- hydroxylated α-Al2O3(0001), with 15.3 bridging OH per nm², reaction O-H* + ZrCl4 → O-ZrCl3* + HCl (first ligand exchange), 1.37 nm² cell: RPBE//r2SCAN+rVV10 (remark: r2SCAN+rVV10 missed its lab check on barriers; other bonds change too) reverse barrier (from the adsorbed products) 0.97 eV
- glassy GeS2, reaction Ge-S + HF → Ge-F + H-S of one molecule with one Ge-S bond, at one 2.25 Å bond picked for a low transition state, with the attacked Ge bonded to 4 S, and the leaving S to 2 Ge at an angle of 104° to the bond: transition-state theory on r2SCAN+rVV10 (remark: not checked against measurements; a learned potential made the glass; other bonds change too; may be several orders of magnitude too high; the highest of 2 saddles; rough, as the saddle's unstable mode wasn't resolved; includes a lasting rearrangement of the glass; a higher saddle may lie on the way; no tunnelling or back reaction) log10 of the rate per bond in s⁻¹ (in equilibrium with the gas at 1 bar, 25 °C) 5.6
- surface step CNH2* ⟶ NH2* + C* on the silicon-terminated (112) facet of tetragonal WSi2: rev-vdW-DF2 (remark: the surface itself rearranges) C-N distance in the transition state (breaking bond) 1.96 Å, magnitude of the transition state's imaginary frequency (rigid slab) 415 cm-1, net Bader charge on the adsorbate in the transition state -2.03 e, zero-point correction to the forward barrier -0.05 eV
- OH-terminated amorphous SiO2 (4.1 OH nm⁻²), N atom (in a molecule with no bond to the surface; bonded to 2 C; accepting an H bond from O) of intact adsorbed pyridine, coverage 0.69 per nm²: r2SCAN ΔSCF on r2SCAN+rVV10 geometries (remark: not checked against measurements; one small patch, and a learned potential made the glass; the surface is metastable, as it has a lower form) core-level N 1s binding-energy shift (relative to N bonded to 2 C in gaseous pyridine) 0.41 eV, initial-state part of the N 1s shift (relative to N bonded to 2 C in gaseous pyridine) 1.27 eV, final-state (screening) part of the N 1s shift (relative to N bonded to 2 C in gaseous pyridine) -0.86 eV
- reaction SiH4* + Br* → SiH3* + HBr* on Si-terminated ZrSi2(021) (axes c < a < b): r2SCAN+rVV10//rev-vdW-DF2 (remark: the same calculation in rev-vdW-DF2 missed its lab check; a lower path, on which other bonds change too, may exist) activation barrier from the separately adsorbed reactants 1.95 eV
- anatase-phase TiO2 in which tin replaces 6 of the titanium atoms in 8 formula units, one quasi-random cell, stress-free, space group C2/m, the ideal anatase cell's axes a ≤ b: PBEsol on r2SCAN+rVV10 geometries (remark: not checked against measurements) mean Born effective charge of Ti along a 5.29 e, mean Born effective charge of Ti along b 5.29 e, mean Born effective charge of Ti along c 4.75 e, mean Born effective charge of Sn along a 4.36 e, mean Born effective charge of Sn along b 4.36 e, mean Born effective charge of Sn along c 4.32 e
- Mo(CH3C(O)CHC(CH2)O) adsorbate on the Mo(111) slab: rev-vdW-DF2 shortest bond from adsorbate Mo to surface Mo 2.44 Å, shortest bond from adsorbate C to surface Mo 2.27 Å, shortest bond from adsorbate O to surface Mo 2.12 Å, shortest bond from adsorbate H to surface Mo 2.09 Å, Mo-C bond length within the adsorbate 2.42 Å, longest C-C bond length within the adsorbate 1.51 Å
- wurtzite AlN, (0001) film at +1% biaxial strain, single domain: r2SCAN+rVV10 (remark: not checked against measurements) piezoelectric constant e33 1.69 C/m², piezoelectric constant e31 -0.54 C/m², piezoelectric constant e15 -0.25 C/m², piezoelectric constant e31,f of a clamped film -1.05 C/m²
- 2,2,6,6-tetramethyl-3,5-heptanedione (enol) adsorbed on hydroxylated monoclinic ZrO2(-111), with 4.5 bridging OH per nm², coverage 0.56 per nm², intact: r2SCAN+rVV10 (remark: at best metastable, as a reacted form is lower in r2SCAN+rVV10) deformation energy of the surface 0.23 eV, deformation energy of the adsorbate 0.12 eV, interaction energy of the deformed adsorbate and surface -1.73 eV, nonlocal dispersion term of the adsorption energy -0.71 eV
- Al(CH3CH(CH2)CH3)2Br(ads) on aluminum/scandium-terminated Al3Sc(111): detailed balance with unit sticking on rev-vdW-DF2 (remark: this method missed its lab check on binding energies) log10 of the desorption rate constant in s⁻¹ (200 °C) -1.3, log10 of the desorption rate constant in s⁻¹ (300 °C) 2.2, log10 of the desorption rate constant in s⁻¹ (400 °C) 4.6
- reaction Zn(iPr-amd)(C2H5)* → Zn(C2H5)* + iPr-amd* on Cu(111), iPr-amd: N,N'-diisopropylacetamidinate: r2SCAN+rVV10//rev-vdW-DF2 (remark: this method puts whole depositions too far uphill) reaction energy (each species adsorbed separately) -0.15 eV
- the gas-phase reaction [ZnH(OtBu)]2 → 2 ZnH(OtBu): ωB97M-V//PBE0-D3(BJ) (remark: not checked against measurements) dissociation enthalpy at 298 K 170.4 kJ/mol, Gibbs energy of reaction at 298 K and 1 bar 115 kJ/mol, Gibbs energy of reaction at 500 K and 1 bar 76 kJ/mol, Gibbs energy of reaction at 700 K and 1 bar 37 kJ/mol
- extra In atom in organosilicate glass (SiCOH) with one methyl group to three Si, charge 0, mean over cells' lowest sites: DFT-r2SCAN (remark: this method missed its lab check; the glass is a bond-switching model) distance from In to its nearest atom 2.92 Å
- magnesium oxide (MgO), cerium incorporated on the magnesium sublattice (Ce_{Mg}), charge +2: DFT-PBEsol on-site force constant of Ce (in any direction) 27.2 eV/Å²
- Ge, phosphorus–hydrogen complex (P_{Ge}–H_{i}), at the measured lattice, charge 0, C3v symmetry, local vibrational mode: the highest of 4, mainly a stretch of Ge-H: RPBE (remark: the structure may be metastable in r2SCAN) harmonic wavenumber (64-site cell, one k-point) 1611 cm-1
- 4H-SiC, hydrogen–hydrogen complex (H_{i}–H_{i}), 4H polytype, charge -1, spin 1/2, about C1 symmetry: DD-PBE0 on HSE06 geometries (remark: this charge is never the stable one) net spin on all the C atoms 0.36 electrons, net spin on all the H atoms 0.45 electrons, net spin on all the Si atoms 0.19 electrons
- the reaction CH2NH2* → CH2NH* + H* on N/Ti-terminated TiN(100): RPBE//rev-vdW-DF2 activation barrier from the adsorbed reactant 1.34 eV
- Si(100)-p(2×2) (clean, buckled dimers), F atom (bonded to Si of the surface; F-surface Si 1.58 Å; one of 2 alike) of reacted NF3 (split into N (on Si) and 3 × F (on Si)), coverage 0.85 per nm²: HSE06 ΔSCF on r2SCAN+rVV10 geometries (remark: other products may be lower) core-level F 1s binding energy (from the vacuum level of the adsorbate-free surface, calibrated to one measured line) 691.18 eV
- (2×2)-O/Ru(0001) (0.25 ML, hcp hollow), surface Ru atom (bonded to O and 9 Ru, and to Br of the adsorbate; 1.1 Å below the adsorbate-free surface's top heavy atom; one of 3 alike) beside reacted SiBr4 (split into Br2Si (on O and Ru) and 2 × Br (on Ru)), coverage 0.99 per nm²: RPBE ΔSCF on r2SCAN+rVV10 geometries (remark: its lab check passed, but had no case like this; other products may be lower) core-level Ru 3d5/2 binding energy (from the Fermi level, calibrated to one measured line) 280.08 eV, core-level Ru 3d5/2 binding-energy shift (relative to the substrate's own line) 0.09 eV
- SiO2/GaN (polar faces), O atom (bonded to 1 H at 1.03 Å, 1 Si at 1.65 Å and 1 Ga at 1.94 Å; bonded to the added H; 1.8 Å into the amorphous SiO2 from the interface at the N face (000-1) of GaN) at interstitial H (charge +1; 2.4 Å into the amorphous SiO2 from the interface at the N face (000-1) of GaN) in a stack: HSE06 ΔSCF (remark: atoms' shifts narrowly missed their lab check; one small model of the interface) core-level O 1s binding-energy shift (relative to the same atom without the defect) 3.15 eV
- underdense amorphous InGaZnO4 of density 5.24 g/cm³, O atom (bonded to 2 Ga and 1 Zn at 1.87 to 1.97 Å), defect-free, quenched sample 1: r2SCAN with semicore states (remark: such values missed their lab check; a learned potential made the glass) quadrupole coupling C_Q of ¹⁷O 3.91 MHz
- calcium palladium silicide (Ca4Pd4Si3) in C2/c, r2SCAN structure, axes b < c < a: r2SCAN + spin-orbit coupling product ρλ of resistivity and mean free path (constant mean free path, from the conductivity's mean over directions) 29.9 ×10⁻¹⁶ Ω m²
- non-crystalline In–Ga–Zn oxide with [In]:[Ga]:[Zn] = 1:3:2, Ga atom (neighbours O at 1.83, 1.85 and 1.91 Å; H at 1.62 Å; nearest metal Ga at 2.86 Å; 1.62 Å from the defect) at an O vacancy holding one H (charge 0; as H on metal; the missing O was bonded to 1 In and 3 Ga; nearest metals Ga at 1.7 Å, In at 2.2 Å, Ga at 2.3 Å, Ga at 2.4 Å and Ga at 3.0 Å): HSE06 on r2SCAN geometries (remark: not checked against measurements; a learned potential made the glass; this method's Ga and In couplings were 30 to 70% too small in two measured radicals; the isotropic part lacks core polarization; this form is never the stable one in HSE06) isotropic ⁶⁹Ga hyperfine coupling 196 MHz, principal ⁶⁹Ga hyperfine value (smallest in size) 178 MHz, principal ⁶⁹Ga hyperfine value (middle in size) 180 MHz, principal ⁶⁹Ga hyperfine value (largest in size) 229 MHz
- gas-phase dissociation MgCl(OiPr)⁺ → MgCl + OiPr⁺ (rearranged): ωB97M-V//ωB97X-D3(BJ) (remark: not checked against measurements) dissociation energy at 0 K 0.57 eV